Calculated properties

ZrPt6Ag in P4/mmm was studied in BEEF-vdW, where its C33 equals 248.9 GPa, its C44 equals 82.49 GPa and its Poisson's ratio from the Hill-averaged bulk and shear moduli equals 0.335.

A (101)-oriented surface of HfO2 in P4_2/nmc, #137 (8.8 Å thick layer) was studied in DFT-PBEsol, where its EA equals 2.59 eV. In experiments on HfO2 (phase not stated), the electron affinity is 2.7 eV.

Within DFT-r2SCAN, Cs4IrO4 in C2/m is found to have a mean atomic volume of 24.8 Å³ per atom.

Within PET-OMat-S (machine-learned potential), Pb replacing In in a sheet of InSbSe3 (sublattice concentration 1/4) is found to have a ΔE_sub of 0.55 eV.